Computed values

crystal, space group, method, result
(0 1 1) post-perovskite CaPtO3 surface, -, DFT-r2SCAN, surface energy σ 1.58 J/m^2
Ba2WO5, Pnma, DFT-r2SCAN, "BTE-calculated LTC along the a axis at 300 K using r2SCAN 1.16 W/m-K; κL along b at 300 K (r2SCAN, phonon BTE) 2.27 W/m-K; phonon thermal conductivity along the c axis at 300 K from r2SCAN Boltzmann transport calculations 1.05 W/m-K; mean free path above which phonons carry half of the heat at 300 K (Boltzmann transport, r²SCAN) 4.9 nm; κL (avg., isotopically pure, 300 K, r2SCAN-BTE) 1.50 W/m-K; 4-phonon to total scattering rate ratio for heat-carrying modes (phonon BTE, r2SCAN, 300 K) 10.0 %"